Computed values

| Compound | Case | Method | Remark | ¹⁷O quadrupolar coupling constant C_Q [MHz] | Asymmetry parameter η of the electric field gradient tensor |
|---|---|---|---|---|---|
| reduced-density amorphous InGaZnO4 (ρ = 5.24 g cm⁻³) | O atom (bonded to 2 In and 1 Zn; 3.68 Å from the defect) at an O vacancy holding one H (charge -1; as H on metal; the missing O was bonded to 2 Ga and 1 Zn; nearest metals Ga at 1.4 Å, Ga at 1.4 Å, Zn at 1.9 Å, Ga at 3.8 Å and In at 3.8 Å) | r2SCAN | such values missed their lab check; a learned potential made the glass; metals trap two of the electrons, and in HSE06 such forms are almost never as stable as charge +1 | 4.59 | 0.30 |